Computed values

crystal; space group; case; method; result
Hg4SSeTe2; P3m1; -; Stillinger-Weber (force field); volume per atom 29.9 Å³ per atom
Ni2RhTi; I4/mmm; -; r2SCAN+rVV10; volume per atom 12.3 Å³ per atom
CdCu2O8V2Zn; C2/m; +4.5% biaxial strain in the (001) plane; DFT-HSE06; calculated minimum vertical band gap 2.847 eV
CdSe4Zn3; P-4m2; +1.5% biaxial strain in the (110) plane; CHGNet 0.3.0 (machine-learned potential); softest optical mode frequency at q = 0 (negative if unstable) 20.48 1/cm
Ba2Cu3AgO4; C2/m; -2% uniaxial strain along [010]; DD-RSH-CAM+SOC; calculated minimum vertical band gap 3.741 eV
Rh2ScZr; Fm-3m; -; DFT-r2SCAN; "N(E) within ~0.2 eV of EF 0.767 states/eV per atom; average vF 4.501 10⁵ m/s"
SeSn4Te3; P4/mmm; -; rSCAN; volume per atom 31.2 Å³ per atom
CuS2Sc; P-421m; -; r2SCAN+D3(BJ); ΔEf -1.55 eV per atom